First-principles data

Calculations on Cu2 Na2 Sn1 Te4 (C2/m, no. 12) with r²SCAN yield an average distance from the Sn site to its 6 nearest neighbors of 2.999 Å.
Calculations on Al2 Ca1 Te4 (P4/nbm, no. 125) with MS2 (remark: doubtful: it includes the strain energy of another functional's geometry) yield an enthalpy of formation of -0.86 eV atom⁻¹.
Calculations on Ge1 O8 Si2 Sn1 (C2/m, no. 12) with r²SCAN yield a CBM effective mass of 0.32 m_e.
With WC, we obtain for Al1 Ga2 Mo1 (I4/mmm, no. 139) an enthalpy of formation of -0.14 eV atom⁻¹.
Calculations on Cd1 F1 O2 Sb1 (P21/m, no. 11) with rVV10 yield a CBM effective mass of 1.14 m_e.
Calculations on Ag1 Mn1 O2 (C2/m, no. 12) with WC (remark: not the ground state) yield a density of states within about 0.2 eV of the Fermi energy of 0.106 states/eV per atom, a spin polarisation near the Fermi level of 42.47 % and a max. atomic spin moment m_s of 3.412 μ_B.
Calculations on S1 Te3 Zn4 (C2/m, no. 12) with GGA-PBEsol yield an enthalpy of formation of -0.23 eV atom⁻¹.
Calculations on Au1 Ir4 Pd1 Zn6 (I4/mmm, no. 139) (+1% uniaxial strain along [001]) with r²SCAN yield a density of states within about 0.4 eV of the Fermi energy of 0.433 states/eV per atom, an elastic strain energy of 0.625 meV per atom and a uniaxial stress (+ tensile, − compressive) of 1.338 GPa.
Calculations on In1 N4 Sc1 Y2 (Cmmm, no. 65) (at 2 GPa) with HSE yield a computed minimum direct energy gap of 1.900 eV.
With HSEsol, we obtain for Al1 B1 Ga1 Sb3 (Imm2, no. 44) a computed minimum direct energy gap of 0.589 eV and a harmonic mean of the directional hole effective masses of 0.155 m_e.
With rev-vdW-DF2, we obtain for Pt1 Se6 Sn1 Ti1 (P3m1, no. 156) (+3.6% biaxial strain in the (0001) plane) a computed VBM–CBM gap of 0.00 eV.
With PBEsol+D3(BJ), we obtain for Al1 Mg2 Na1 Te4 (I-42m, no. 121) (remark: doubtful: it relaxed to a cell whose proportions differ from the given one's by over 8%) a cell volume per atom of 31.8 A^3/atom.